rhombohedral Li2CaAg2As2 [R-3m, no. 166] was studied in DFT-r2SCAN, where its cell volume per atom equals 18.8 Å^3/atom. hexagonal SrPtZn [P-6m2, no. 187] was studied in r²SCAN+rVV10, where its cell volume per atom equals 23.2 Å^3/atom. orthorhombic Nb6ZrV2Cr3 [Cmmm, no. 65] was studied in DFT-PBEsol, where its cell volume per atom equals 15.5 Å^3/atom. Within PET-OMat-S (machine-learned potential), hexagonal Mg2MnNi3 [P6_3/mmc, no. 194] is found to have a cell volume per atom of 13.6 Å^3/atom. monoclinic ScHOSe [P2_1/m, no. 11] was studied in DFT-r2SCAN, where its cell volume per atom equals 14.4 Å^3/atom. Within DFT-HSE06, ZnCd7S2Se4Te2 [Imm2] is found to have a cell volume per atom of 28.8 Å^3/atom. rhombohedral Al2B4N5P [R3, no. 146] was studied in PET-MAD-S 1.6+D3(BJ) (machine-learned potential), where its cell volume per atom equals 11.0 Å^3/atom. Within MACE-MPA-0 (machine-learned potential), hexagonal Au2Bi3 [P6_3/mmc, no. 194] is found to have a cell volume per atom of 28.1 Å^3/atom.